Simulation summary

Formula  Method  Remark  ΔE_sub of F relative to the most stable F state there [eV]  Energy of interstitial F above the most favourable F configuration there [eV]
F diffusion along the Σ3 (110) twist grain boundary in bcc Mo  RPBE  the same calculation in r2SCAN missed its lab check  0.00  0.17